Simulation summary

TaZn2Al5 (C2/m) by DFT (r2SCAN) → Fermi-level density of states g(E_F) in the presence of SOC 0.37 per eV per atom, cohesive energy with SOC 3.64 eV/atom
monoclinic ZrGeF6 (P2/c) by r2SCAN+rVV10 → B/G 2.24, longitudinal wave velocity 3.98 km s⁻¹, transverse sound velocity 2.11 km s⁻¹, Debye velocity 2.36 km s⁻¹, θ_D 298 K, minimum lattice contribution to the thermal conductivity 0.82 W m⁻¹ K⁻¹